[ωB97M-V//ωB97X-D3(BJ)] AgS⁻(g) → Ag⁻(g) + S(g) (remark: not checked against measurements; unsure, as CCSD(T) disagrees): dissociation energy at 0 K = 3.12 eV
[r2SCAN] amorphous In-Ga-Zn oxide (In:Ga:Zn = 2:1:3), Zn atom (bonded to 4 O; to 3 O without the defect; 2.99 Å from the defect) at an O vacancy holding one H (charge +1; as H on metal; the missing O was bonded to 2 In, 1 Ga and 1 Zn; nearest metals In at 2.1 Å, In at 2.3 Å, Ga at 2.3 Å, Zn at 3.0 Å and Zn at 3.4 Å) (remark: not checked against measurements; a learned potential made the glass; without the cell's charged background, about 0.2 eV higher per unit of positive charge; with the core hole its sign may differ): initial-state Zn 1s binding-energy shift (relative to its element's mean in the defect-free film) = 0.57 eV, initial-state Zn 1s binding-energy shift (relative to the same atom without the defect) = -0.36 eV
[scalar-relativistic r2SCAN] pair of neutral Li and Ne atoms in vacuum, lowest electronic state found, spin-unrestricted: net number of unpaired spins (0.6 Å apart) = 1, net number of unpaired spins (0.7 Å apart) = 1, net number of unpaired spins (0.8 Å apart) = 1, net number of unpaired spins (0.9 Å apart) = 1, net number of unpaired spins (1 Å apart) = 1, net number of unpaired spins (1.1 Å apart) = 1
[ωB97M-V/SMD//B3LYP-D4] intermediate in the aqueous cleavage of the Si-Si bond of Si(SiH3)(OH)2-SiH3 (a cluster model of silicon) by water (helped by NH3), 3 further explicit waters, etchant at 1 mol/L, associative path; at this point: adduct: Si-Si Wiberg bond order (bond to the leaving group) = 0.89, intrinsic atomic orbital charge on the central Si = 1.11 e, intrinsic atomic orbital charge on the leaving Si = 0.28 e